First-principles data

When a P atom occupying a Si lattice site complexed with a vacant O site in quartz (SiO2) (P3_221) (charge -1, C1 symmetry) is calculated with HSE06 at r2SCAN's lattice, the average P–O bond length over 2 bonds to the defect P is 1.660 Å.